formula & functional & remark & result \\
\hline
non-crystalline Ge–Sb–Te (21 at.% Ge, 13 at.% Sb and 66 at.% Te) & r²SCAN+rVV10 & a learned potential made the glass & mass density 5.572 g/cc; Young's modulus E 20.9 GPa; mean coordination 2.67; mean bond distance 2.758 angstrom; formation energy per atom 0.0406 eV atom⁻¹ \\
non-crystalline LaSiTaAlO$_x$ (La:Si:Ta:Al = 50:22:15:13) & HSE06 hybrid DFT & a learned potential made the glass & calculated E$_g$ including tail states 5.43 eV \\
non-crystalline Ge–Te–S (33 at.% Ge, 29 at.% Te and 38 at.% S) & r²SCAN with HSE06's shift & a learned potential made the glass; this method failed a lab check: Tauc gap, between like materials & calculated Tauc optical gap 0.904 eV \\
non-crystalline Si$_{0.417}$C$_{0.133}$N$_{0.45}$:H (40 at.% H, mass density 2.285 g cm⁻³) & r²SCAN+rVV10 & a learned potential made the glass & Young's modulus E 127 GPa; mean bond distance 1.770 angstrom; formation energy per atom -0.546 eV atom⁻¹; hydrostatic stress (compression positive) 2.6 GPa \\
non-crystalline Si$_{0.494}$N$_{0.506}$:H (21 at.% H, mass density 2.855 g cm⁻³) & r²SCAN+rVV10 & a learned potential made the glass & Young's modulus E 204 GPa; mean bond distance 1.778 angstrom; formation energy per atom -0.699 eV atom⁻¹; hydrostatic stress (compression positive) 5.3 GPa \\
amorphous Ge30S32Te20Se18 & r²SCAN with HSE06's shift & a learned potential made the glass & RI at 1550 nm 2.661 \\
amorphous Si95B5 oxynitride with 95% N & r²SCAN+rVV10 & a learned potential made the glass & mass density 2.985 g/cc; Young's modulus E 243 GPa; average cation coordination number 3.96; mean bond distance 1.727 angstrom; formation energy per atom -1.13 eV atom⁻¹ \\
non-crystalline AsTe (atomic ratio As:Te = 60:40) & a learned potential & - & mass density 5.211 g/cc; number density 32.69 atoms/nm³; mean coordination number ⟨r⟩ 2.695 \\
non-crystalline ZrLaNbO$_x$ (Zr:La:Nb = 50:25:25) & r²SCAN with HSE06's shift & a learned potential made the glass & calculated Tauc optical gap 4.61 eV; RI at 633 nm 2.144 \\
non-crystalline Ge–Te–Se (11 at.% Ge, 50 at.% Te and 39 at.% Se) & r²SCAN with HSE06's shift & a learned potential made the glass; this method failed a lab check: Tauc gap, between like materials & calculated Tauc optical gap 0.891 eV \\
non-crystalline B-Si-O-N (cation ratio B:Si = 50:50, N/(N+O) = 0.3) & r²SCAN with HSE06's shift & a learned potential made the glass & calculated Tauc optical gap 5.72 eV; RI at 633 nm 1.596 \\
non-crystalline Si-B-Y-O-N (cation ratio Si:B:Y = 77:14:9, N/(N+O) = 0.47) & r2SCAN meta-GGA & a learned potential made the glass & ε$_s$ 7.04 \\
non-crystalline Si-Zr-O-N (cation ratio Si:Zr = 90:10, N/(N+O) = 0.9) & r²SCAN+rVV10 & a learned potential made the glass & mass density 3.304 g/cc; Young's modulus E 219 GPa; average cation coordination number 4.18; mean bond distance 1.792 angstrom; formation energy per atom -1.28 eV atom⁻¹ \\
non-crystalline Si-Y-Al-O-N (cation ratio Si:Y:Al = 50:38:12, N/(N+O) = 0.15) & r²SCAN+rVV10 & a learned potential made the glass & mass density 3.782 g/cc; Young's modulus E 110 GPa; average cation coordination number 5.07; mean bond distance 2.007 angstrom; formation energy per atom -3.04 eV atom⁻¹ \\
non-crystalline SiAlLiO$_x$ (Si:Al:Li = 58:21:21) & r²SCAN with HSE06's shift & a learned potential made the glass & calculated Tauc optical gap 6.66 eV; RI at 633 nm 1.511 \\
non-crystalline Si-Al-Y-O-N (cation ratio Si:Al:Y = 50:25:25, N/(N+O) = 0.35) & r²SCAN+rVV10 & a learned potential made the glass & mass density 3.536 g/cc; Young's modulus E 131 GPa; average cation coordination number 4.68; mean bond distance 1.952 angstrom; formation energy per atom -2.55 eV atom⁻¹ \\